DFT results

Crystal	Symmetry	System	Method	Energy of substitution [eV]
ZrNbSn₂S₈	Pm	indium-on-tin substitution (In_Sn) (site 2 of 2), 1 out of 8	HSE06+D3(BJ)	-0.3
MgScCu₂	Fm-3m	tin-on-magnesium substitution (Sn_Mg), 1 out of 8	PET-OMAD-S (machine-learned potential)	-0.9